Calculated properties

* Ba3W2O9 (R-3m): r²SCAN density ρ 7.71 g cm⁻³, signed distance to the hull of all other phases (positive above) -2 meV/atom, cohesion energy 6.32 eV per atom
* SmAuSb2 (P4/nmm): r²SCAN+rVV10 average volume per atom 24.5 Å^3/atom
* LiAlSe2 (I-42d), (211) surface: r²SCAN surface energy γ 0.63 J/m^2
* triclinic Be8Cd8Si16BiAs31 (P1, No. 1): r²SCAN hole effective mass in the heaviest direction 5.69 m_0, VB1–VB2 splitting at the VBM 0.08 eV, smallest energy separation to the next band among states near the valence band maximum 0.01 eV, energy separation between the VBM and the opposite-spin valence band edge 0.00 eV